DFT results

formula; case; method; remark; result
H3PO4 binding to [TiO(H3PO4)(H2O)4]²⁺ in water (giving [Ti(H2PO4)(H3PO4)(OH)(H2O)3]²⁺ + H2O); ligand, in any protonation state: phosphate; PBE0-D3(BJ)/SMD//B3LYP-D4 with no outer waters; not checked against measurements, and ωB97M-V/SMD's mean absolute error on binding constants is 9.3 log units; log10 of the equilibrium constant at 25 °C 5.5
As(C2H3O2)(OH)2 + C2H4O2 = As(C2H3O2)2(OH)(H2O) (aqueous); ligand, in any protonation state: acetate; r2SCAN-D4/SMD//B3LYP-D4 with 12 explicit outer waters; not checked against measurements, and ωB97M-V/SMD's mean absolute error on binding constants is 2.5 log units; log10 of the equilibrium constant at 25 °C -5.8
reaction of [WO(OH)3(H2O)2] with C6H6O2 in water to give [WO(C6H4O2)(OH)(H2O)2] and 2 H2O; ligand, in any protonation state: catecholate; r2SCAN-D4/SMD//B3LYP-D4 with 12 explicit outer waters; not checked against measurements, and ωB97M-V/SMD's mean absolute error on binding constants is 2.5 log units; log10 of the equilibrium constant at 25 °C 6.0
formation of [WO2(C7H4O3)(OH)2]²⁻ from [WO4]²⁻ and C7H6O3 in aqueous solution; ligand, in any protonation state: salicylate; LC-ωPBE-D3(BJ)/SMD//B3LYP-D4 with no outer waters; not checked against measurements, and ωB97M-V/SMD's mean absolute error on binding constants is 9.3 log units; log10 of the equilibrium constant at 25 °C 4.6
the aqueous equilibrium [VO(H3SiO4)(OH)(H2O)3]⁺ + H4SiO4 ⇌ [VO(H3SiO4)2(H2O)3]⁺ + H2O; ligand, in any protonation state: silicate; ωB97M-V/C-PCM//B3LYP-D4 with no outer waters; not checked against measurements, and ωB97M-V/SMD's mean absolute error on binding constants is 9.3 log units; log10 of the equilibrium constant at 25 °C -0.4
formation of [Hf(C4H6NO4)(OH)3(H2O)2] and H2O from [Hf(OH)4(H2O)2] and C4H7NO4 in aqueous solution; ligand, in any protonation state: L-aspartate; r2SCAN-D4/SMD//B3LYP-D4 with no outer waters; not checked against measurements, and ωB97M-V/SMD's mean absolute error on binding constants is 9.3 log units; log10 of the equilibrium constant at 25 °C 7.9
the aqueous equilibrium [TeF3(OH)] + HF ⇌ [TeF4(H2O)]; -; r2SCAN-D4/SMD//B3LYP-D4 with no outer waters; not checked against measurements, and ωB97M-V/SMD's mean absolute error on binding constants is 9.3 log units; log10 of the equilibrium constant at 25 °C 2.3
the aqueous equilibrium [Te(HPO4)(OH)5]⁻ + H3PO4 ⇌ [TeO(H2PO4)2(OH)3]⁻ + H2O; ligand, in any protonation state: phosphate; ωB97M-V/SMD//B3LYP-D4 with 12 explicit outer waters; "not checked against measurements, and ωB97M-V/SMD's mean absolute error on binding constants is 2.5 log units; a species may have a lower form"; "log10 of the equilibrium constant at 25 °C -0.8; standard Gibbs energy of reaction at 25 °C 4.7 kJ/mol"